DFT results

InGaZnO4 (amorphous, quench rate = 270 K/ps), O atom (bonded to 3 In and 1 Zn at 2.07 to 2.17 Å), undefected host, quenched structure no. 5 | r2SCAN (remark: such values missed their lab check; a learned potential made the glass) | nuclear quadrupole coupling constant C_Q of ¹⁷O: 1.60 MHz | ηQ: 0.71